According to PET-OMAD-S (machine-learned potential), the Ag-Li-Al-Sn compound AgLi₅AlSn [R3m] (-2.4% strain along [0001], no Poisson relaxation) has a strain energy Es of 2.833 meV/atom and an applied uniaxial stress (σ > 0 for tension) of -2.326 GPa.
At the PBE+D4 level, a freestanding sheet of BiSbTe₃ (+1.5% in-plane uniaxial strain perpendicular to the shortest lattice vector, other dimensions fixed) shows a strain energy Es of 1.262 meV/atom and an in-plane uniaxial stress (+ tensile, − compressive) of 0.862 N/m.
According to PET-OMAD-S (machine-learned potential), ZnSnAsSb [R3m] (-1% uniaxial strain parallel to [1-100]) has a strain energy Es of 0.607 meV/atom and an applied uniaxial stress (σ > 0 for tension) of -0.707 GPa.
At the PBEsol level, NiAuSn8 [C222] (+1% biaxial strain in the (001) plane) (remark: doubtful) shows a strain energy Es of 2.030 meV/atom.
According to LDA, a freestanding sheet of Sb₂STe₂ (in-plane εxx = εyy = -0.75%) has a strain energy Es of 0.961 meV/atom and an average in-plane stress (tensile positive) of -0.682 N/m.
According to PBE+U, scandium copper gallium oxide (ScCu₂GaO₄) [P-3m1] (+1.6% uniaxial strain parallel to [0001]) has a strain energy Es of 3.083 meV/atom and an applied uniaxial stress (σ > 0 for tension) of 5.214 GPa.
According to PET-MAD-S 1.6 (machine-learned potential), the Zr-V-W compound ZrVW [Imma] (-1.5% biaxial (001) strain at constant perpendicular cell length) has a strain energy Es of 8.217 meV/atom and a direction-averaged in-plane stress σip (positive for tension) of -5.134 GPa.
According to PBEsol, scandium gallium oxide (ScGaO₃) [P6₃/mmc] (-2% uniaxial strain parallel to [0001]) has a strain energy Es of 2.668 meV/atom and an applied uniaxial stress (σ > 0 for tension) of -3.713 GPa.